Ba₄Mg₄Cu₃Ag [I4mm]; rVV10; density of electronic states g(E) within roughly 0.4 eV on either side of the Fermi level 0.744 states/eV per atom